Computed values

At the MACE-MPA-0 (machine-learned potential) level, a neutral palladium vacancy (V(Pd)) in Sc4Pd2AgIn in R-3m (32-atom simulation cell, with respect to the elemental phases) shows an energy of formation of 2.43 eV. At the HSE06 level, a neutral aluminum vacancy (V(Al)) (6-fold site) in SrLa2Ag2Al7 in C2/m (36-atom simulation cell, with respect to the elemental phases) (remark: doubtful: it includes the strain energy of another functional's geometry) shows an energy of formation of 2.17 eV. At the OFR2 level, a neutral aluminum antisite on the strontium site (Al(Sr)) in Sr2Pt3NiAl4 in P-4m2 (30-atom simulation cell, with respect to the elemental phases) (remark: doubtful: it includes the strain energy of another functional's geometry) shows an energy of formation of 2.29 eV. At the r2SCAN+D3(BJ) level, a neutral mercury vacancy (V(Hg)) in tetragonal Ag2HgI4 (35-atom simulation cell, with respect to the elemental phases) (remark: doubtful: it includes the strain energy of another functional's geometry) shows an energy of formation of 2.25 eV. According to optB88-vdW, a neutral bismuth vacancy (V(Bi)) in CsNa2Bi in Pmmn (32-atom simulation cell, with respect to the elemental phases) (remark: doubtful: it includes the strain energy of another functional's geometry) has an energy of formation of 2.65 eV. At the HSE06 level, a neutral selenium vacancy (V(Se)) (next to 4 Mg) in BaMg2MnSe4 in P21/m (32-atom simulation cell, with respect to the elemental phases) (remark: doubtful: it includes the strain energy of another functional's geometry) shows an energy of formation of 4.72 eV. At the SevenNet-l3i5 (machine-learned potential) level, neutral interstitial oxygen (O(i)) in InGaNAs in Cm (32-atom simulation cell, with respect to the elemental phases) shows an energy of formation of -1.47 eV. According to optPBE-vdW, a neutral selenium vacancy (V(Se)) (site 2 of 3) in Cd2SSe in Pm (24-atom simulation cell, with respect to the elemental phases) (remark: doubtful: it includes the strain energy of another functional's geometry) has an energy of formation of 2.08 eV. At the r2SCAN level, a neutral O interstitial in Ca3YAu4 in Im-3m (32-atom cell, from the pure elements) shows an energy of formation of -3.52 eV. According to PBEsol, a neutral Ti vacancy in Ti2WIn in P4/mmm (32-atom cell, from the pure elements) has an energy of formation of 3.20 eV. At the HSE06 level, a neutral palladium antisite on the indium site (Pd(In)) (14-fold site) in CaPd6In6 in C2/m (26-atom simulation cell, with respect to the elemental phases) (remark: doubtful: it includes the strain energy of another functional's geometry) shows an energy of formation of 0.43 eV. At the PBEsol level, a neutral scandium vacancy (V(Sc)) (site 1 of 4) in Sc4Al3N7 in Cm (42-atom simulation cell, with respect to the elemental phases) (remark: doubtful) shows an energy of formation of 8.94 eV. According to r2SCAN, a neutral Te-on-As antisite in Sr4As2Te in I41/amd (28-atom cell, from the pure elements) has an energy of formation of -0.13 eV. According to HSE06, a neutral titanium antisite on the zinc site (Ti(Zn)) in Zr4TiZn in Cmmm (36-atom simulation cell, with respect to the elemental phases) (remark: doubtful: it includes the strain energy of another functional's geometry) has an energy of formation of 0.46 eV. According to PET-OMat-S (machine-learned potential), a neutral hafnium vacancy (V(Hf)) (4-fold site) in Hf5IrGa2 in Fmmm (32-atom simulation cell, with respect to the elemental phases) has an energy of formation of 1.91 eV. At the PET-OMat-S (machine-learned potential) level, a neutral vanadium vacancy (Vac(V)) in Li7VN4 in P42/nmc (48-atom simulation cell, with respect to the elemental phases) shows an energy of formation of 11.61 eV.